Computed values

ZrSi₂ [#63], freestanding [001]-oriented nanowire, 1.32 nm in diameter,, 30 atoms per repeat, as Zr10Si20, 300 K, current along the wire
functional: PBEsol on rescaled r2SCAN geometries
remark: not checked against measurements
ballistic conductance: 4.82 G₀
ballistic electrical conductance divided by cross-section area: 0.277 ×10¹⁵ S/m²
Sharvin conductance per unit area relative to the bulk value: 0.733
CRTA conductivity divided by the bulk value at identical τ: 0.423